| formula | case | theory | remark | result |
|---|---|---|---|---|
| amorphous SiO2 with 4.1×10¹⁴ OH/cm² | MoOCl4 adsorbed on a full inhibitor layer of bis(dimethylamino)dimethylsilane (bound by SiMe2(NMe2)2 + H* → SiC4H12N* + C2H7N; 2.1 per nm²), less one molecule per cell,, surface cell area 1.45 nm² | r2SCAN+rVV10 | one patch of a glass that a learned potential made; the adsorbed precursor is ionized, so this holds only at about one per cell; the reference layer relaxed to a lower form; the slab has a lower form | nearest-neighbor distance from the molecule's Cl to surface H 2.18 Å; height of the precursor Mo atom above the topmost heavy atom of the undisturbed layer -1.0 Å; Bader net charge of the adsorbate -0.50 e |
| amorphous HfO2 with 6.7 OH per nm² | HfCl4 adsorbed on a full inhibitor layer of pyrrole (bound by pyrrole + OH* → C4H4N* + H2O; 3.3 per nm²), 1.19 nm² cell | r2SCAN+rVV10 | one patch of a glass that a learned potential made | nearest-neighbor distance from the molecule's Cl to surface H 2.40 Å; d(Hf_mol···C_inh), shortest 2.66 Å; height of the precursor Hf atom above the topmost heavy atom of the undisturbed layer 0.2 Å; Bader net charge of the adsorbate -0.11 e |